compound & symmetry & case & functional & result \\
\hline
ordered AlTe$_{0.5}$S$_{0.5}$ & R3m & on the lattice of Ga2TeS & HSE06 & calculated VBM–CBM gap 0.00 eV \\
GaAu$_{3}$Ba$_{2}$ & Pmm2 & - & HSE06 & enthalpy of formation -0.67 eV per atom \\